DFT results

formula & case & functional & lowest W–O(carboxyl) Wiberg bond index & greatest Wiberg BO of any W–O(carboxy) bond & smallest W–O(oxo) WBI & highest W–oxo Wiberg bond order & Wiberg bond order of the W–hydroxide bond & W–OH₂ bond order (Wiberg) \\
\hline
aqueous [WO2(C2HO4)(C2H2O4)(OH)(H2O)] & distorted octahedral, singlet, ligand bound by 2 carboxyl O, protonated at carboxyl O ×3; ligand, in any protonation state: oxalate & ωB97M-V/SMD//B3LYP-D4 with no outer waters & 0.18 & 0.48 & 1.54 & 1.77 & 0.88 & 0.29 \\